DFT results

Ag migration by the interstitial mechanism in Nb (Im-3m) was studied in PBEsol on r2SCAN geometries (remark: the same calculation in r2SCAN missed its lab check), where its highest saddle-point energy relative to the substitutional solute equals 4.15 eV.